[r²SCAN] ruthenium monosilicide (space group Pm-3m), free-standing (110) nanofilm (thickness 2.27 nm), 11 atomic layers, 300 K, current along [001], by projection on atomic spheres: G_layer/G_total (ballistic, layer 1 from the top, Ru/Si) = 17.7 %, G_layer/G_total (ballistic, layer 2 from the top, Ru/Si) = 8.4 %, G_layer/G_total (ballistic, layer 3 from the top, Ru/Si) = 8.0 %, G_layer/G_total (ballistic, layer 4 from the top, Ru/Si) = 6.6 %, G_layer/G_total (ballistic, layer 5 from the top, Ru/Si) = 6.2 %, G_layer/G_total (ballistic, layer 6 from the top, Ru/Si) = 6.2 %